| formula | method | remark | transition-state Si–I bond length for the bond being broken [Å] | imaginary frequency of the transition state (magnitude, rigid slab) [cm^-1] | net Bader charge of the adsorbate at the transition state [e] | ZPE difference between transition state and initial state [eV] |
|---|---|---|---|---|---|---|
| dissociation of adsorbed SiH2I2 into adsorbed SiH2I and I on Mo/Si-terminated tetragonal MoSi2(110) | rev-vdW-DF2 | it probably has a faster way to split; further bonds break past the saddle | 2.96 | 28 | -0.70 | 0.00 |